| compound | case | theory | remark | result |
|---|---|---|---|---|
| gas-phase ligand exchange Cu(iPr-amd) + BH3 → CuH + BH2N(C(CH3)(NCH(CH3)2))(CH(CH3)2) | iPr-amd: N,N'-diisopropylacetamidinate | PW6B95-D3(BJ)//ωB97X-D3(BJ) | not checked against measurements | ΔH_rxn at 298 K -103.5 kJ/mol |
| gas-phase reaction BiH2(OEt) → BiH + EtOH | - | CCSD(T)//PBE0-D3(BJ) | not checked against measurements; spin-orbit coupling is treated only roughly | enthalpy of reaction at 298 K 1.9 kJ/mol |
| homogeneous gas-phase silylation step WF6 + Si2Cl6 → W(SiCl3)F5 + SiCl3F | - | PBE0-D3(BJ)//ωB97X-D3(BJ) | not checked against measurements | ΔH_rxn at 298 K 34.9 kJ/mol |
| the gas-phase reaction SiCl3OCH3 → SiCl3O + CH3 | - | ωB97M-V//PBE0-D3(BJ) | not checked against measurements | enthalpy of reaction at 298 K 413.0 kJ/mol |
| the gas-phase reaction IrO3 → IrO2 + O | - | optB88-vdW//PBE0-D3(BJ) | not checked against measurements | enthalpy of reaction at 298 K 487.4 kJ/mol |
| gas-phase reaction Al(tBu)3 + NH3 → Al(tBu)2(NH2) + isobutane | - | ωB97M(2)//PBE0-D3(BJ) | not checked against measurements | enthalpy of reaction at 298 K -130.8 kJ/mol |
| the gas-phase reaction SiMe3(NHSiMe3) + H2O → SiMe3(OH) + SiMe3(NH2) | - | ωB97M(2)//PBE0-D3(BJ) | not checked against measurements | enthalpy of reaction at 298 K -29.4 kJ/mol |
| gas-phase reaction Al(CH3CH(CH3)O)(N(CH3)2)2 → Al(CH3CH(CH3)O)(N(CH3)2) + N(CH3)2 | - | ωB97M(2)//PBE0-D3(BJ) | not checked against measurements | enthalpy of reaction at 298 K 383.1 kJ/mol |